Within rev-vdW-DF2, the Al-terminated Al₃Ta(110) surface with one Al atom at 5.3 Å depth replaced by In is found to have an In height above the topmost atoms of the clean surface of -5.31 Å, an off-site displacement of In of 0.03 Å, a nearest-neighbor In–Al distance of 2.76 Å, a nearest-neighbor In–Ta distance of 2.92 Å, a net Bader charge of In of -0.77 e and a largest host-lattice atomic displacement u_max of 0.09 Å.

The reaction BCl3 → BCl2* + Cl* (opening one of the surface's Si-O bonds) on dried amorphous SiO2, with strained, exposed Si and 1.4 free OH per nm² (1.45 nm² cell) was studied in r²SCAN+rVV10 (remark: not checked against measurements; one patch of a glass that a learned potential made; the slab has a lower form), where its adsorbed-product state energy with respect to the isolated reactants equals -1.82 eV.

Within spin-polarized r²SCAN+rVV10 on geometries relaxed without spin, a tetragonal P4mm BaTiO₃(001) ferroelectric capacitor with Al(001) electrodes under short-circuit boundary conditions (17 cation planes thick, ending in TiO2, fcc Al strained to fit the film, abrupt single-domain model) (remark: the same calculation in r2SCAN+rVV10 missed its lab check; carriers spilled into the film in r2SCAN+rVV10, so barriers and fields reflect a pinned band edge, not the interface; includes any change in the interface's bonding) is found to have an electron barrier change ΔΦn upon polarization switching (away from the electrode minus toward it) of -0.01 eV.

the aqueous oxidation of the Ge-H bond of Ge(SiH3)(OH)2-H (a cluster model of SiGe) by HO2⁻ (3 further explicit waters, etchant at 1 mol/L, one-step oxidation) was studied in ωB97M-V/SMD//B3LYP-D4 (remark: this method missed its lab check; the change with temperature is unreliable; probably too high, as this functional overestimates saddles with a long O-O bond; ωB97M-V's barriers for Ge and SiGe are far above those from measured etch rates), where its ΔG‡(80 °C, largest rise from reactants or any earlier minimum) equals 110.9 kJ/mol and its log10 of the per-bond transition state theory rate in s⁻¹ at 80 °C in 1 M etchant equals -3.5.